Simulation summary

At the SevenNet-l3i5 (machine-learned potential) level, the strontium lutetium oxide Sr5LuO12 (Pm, No. 6) (far pair) (remark: doubtful: the cells may differ in a second way, such as a distortion that only some of them made, so their differences needn't come from the stated change) shows a pair interaction energy (negative = attractive) of -0.495 eV. According to r²SCAN+rVV10+SOC, Cd3Zn6Se3AsTe5 (Cm, No. 8) (far pair) (remark: doubtful: it includes the strain energy of another functional's geometry) has a pair interaction energy (negative = attractive) of 0.021 eV. At the MACE-MPA-0 (machine-learned potential) level, In2Al9GeAs2Sb10 (Cm, No. 8) (far pair) shows a pair interaction energy (negative = attractive) of 0.113 eV. At the PBEsol level, intermetallic Ta4Ir4Al7Pb (Fmm2, No. 42) (close pair) (remark: doubtful) shows a pair interaction energy (negative = attractive) of -0.223 eV. According to LDA, Al21Si2P10As9 (P1, No. 1) (close pair) (remark: doubtful: it includes the strain energy of another functional's geometry) has a pair interaction energy (negative = attractive) of -0.476 eV. At the PBEsol level, In8P2SnAs5 (P2) (far pair) (remark: doubtful: the reference from which the result counts may be unsound) shows a pair interaction energy (negative = attractive) of 0.117 eV. According to LDA, Pt2Au19Cu14 (R-3) (far pair) (remark: doubtful: it includes the strain energy of another functional's geometry) has a pair interaction energy (negative = attractive) of 0.240 eV. At the r2SCAN level, Be3Cd12As2Se13 (P1, No. 1) (close pair) shows a pair interaction energy (negative = attractive) of -1.032 eV. At the r2SCAN level, the calcium tantalum carbide Ca2Ta25C27 (R-3m, No. 166) (far pair) (remark: doubtful) shows a pair interaction energy (negative = attractive) of -0.025 eV. According to rVV10, As14Au2Te19 (P1) (far pair) (remark: doubtful: the cells may differ in a second way, such as a distortion that only some of them made, so their differences needn't come from the stated change) has a pair interaction energy (negative = attractive) of -0.213 eV. According to HSE06, Gd6AsO8 (Cm, No. 8) (close pair) (remark: doubtful: it includes the strain energy of another functional's geometry) has a pair interaction energy (negative = attractive) of -7.880 eV. At the HISS level, Sc2PdPt8Bi (Cm) (close pair) (remark: doubtful: it includes the strain energy of another functional's geometry) shows a pair interaction energy (negative = attractive) of -0.332 eV. According to PBEsol, intermetallic Nb8MoRh7 (I4mm, No. 107) (middle pair) (remark: doubtful) has a pair interaction energy (negative = attractive) of -0.347 eV. According to PET-MAD-S 1.6 (machine-learned potential), In2Ga5GeP2As6 (Amm2, No. 38) (far pair) has a pair interaction energy (negative = attractive) of 0.243 eV. According to r²SCAN+SOC, Cd4Zn3SeS6 (C2, No. 5) (far pair) (remark: doubtful: it includes the strain energy of another functional's geometry) has a pair interaction energy (negative = attractive) of -0.017 eV. According to HSE06, Rb2I2Cl11F (P1) (close pair) (remark: doubtful: it includes the strain energy of another functional's geometry) has a pair interaction energy (negative = attractive) of -0.035 eV. According to HSE06, Mg7Sc7P2Se12 (P1, No. 1) (middle pair) (remark: doubtful: it includes the strain energy of another functional's geometry) has a pair interaction energy (negative = attractive) of 0.019 eV. At the SevenNet-l3i5 (machine-learned potential) level, Li6Nb2PO6 (P1) (close pair) shows a pair interaction energy (negative = attractive) of 0.876 eV. According to PET-OMat-S (machine-learned potential), Ta8Nb2C7S (Cc) (far pair) has a pair interaction energy (negative = attractive) of -0.430 eV. According to r²SCAN+SOC, the yttrium niobium carbide Y2Nb16C9 (C2/m, No. 12) (middle pair) (remark: doubtful: it includes the strain energy of another functional's geometry) has a pair interaction energy (negative = attractive) of -0.177 eV. At the MACE-MPA-0 (machine-learned potential) level, Ti4Nb4Mo7Pb (Immm) (close pair) shows a pair interaction energy (negative = attractive) of -0.085 eV. At the rMS-RPBEl level, Ta9As2Te16 (P1, No. 1) (close pair) (remark: doubtful: it includes the strain energy of another functional's geometry) shows a pair interaction energy (negative = attractive) of 0.171 eV. At the r2SCAN level, Pd8Te7Cl (P-3m1, No. 164) (far pair) (remark: doubtful) shows a pair interaction energy (negative = attractive) of 0.172 eV. At the B3LYP level, Cs6Pt3CP5 (P1, No. 1) (close pair) (remark: doubtful: it includes the strain energy of another functional's geometry) shows a pair interaction energy (negative = attractive) of -2.629 eV. At the SCAN+rVV10 level, the lanthanum yttrium tantalum oxide LaY5Ta2O14 (C2/m, No. 12) (far pair) (remark: doubtful: it includes the strain energy of another functional's geometry) shows a pair interaction energy (negative = attractive) of -0.026 eV. At the GAM level, Ag4Cd2Sn2Te7Se (Cm, No. 8) (far pair) (remark: doubtful: it includes the strain energy of another functional's geometry) shows a pair interaction energy (negative = attractive) of -0.025 eV. According to TM, Mg3Pb12Te2S10Se3 (P1, No. 1) (far pair) (remark: doubtful: it includes the strain energy of another functional's geometry) has a pair interaction energy (negative = attractive) of -0.065 eV. According to rVV10, V4O9N (P1, No. 1) (middle pair) (remark: doubtful: the reference from which the result counts may be unsound) has a pair interaction energy (negative = attractive) of -3.210 eV. At the PBEsol level, Mg2Ag2Ga2Se5I (Cc, No. 9) (far pair) (remark: doubtful) shows a pair interaction energy (negative = attractive) of 0.095 eV. According to MACE-MPA-0 (machine-learned potential), B24C5As (P1, No. 1) (close pair) (remark: doubtful: the cells may differ in a second way, such as a distortion that only some of them made, so their differences needn't come from the stated change) has a pair interaction energy (negative = attractive) of 1.953 eV. According to optPBE-vdW, CdGa6N2P5 (Imm2) (close pair) (remark: doubtful: it includes the strain energy of another functional's geometry) has a pair interaction energy (negative = attractive) of -0.541 eV. According to HSE03, In7GeN6As2 (P1, No. 1) (middle pair) (remark: doubtful: it includes the strain energy of another functional's geometry) has a pair interaction energy (negative = attractive) of 0.164 eV.